{"compound": "diamond-cubic Ge", "space_group": "Fd-3m", "system": "S on Ge's site next to Si on Ge's site, at the measured lattice, charge +1, spin 1/2, about Cs symmetry, nucleus: Ge with 4 Ge at 2.44 to 2.45 Å, 6.09 Å from the atom with the most spin", "method": "hybrid DFT (HSE06)", "remark": "the isotropic part lacks core polarization", "isotropic ⁷³Ge hyperfine coupling a [MHz]": -11.7, "axial ⁷³Ge hyperfine coupling b (A∥ = a + 2b) [MHz]": -1.22}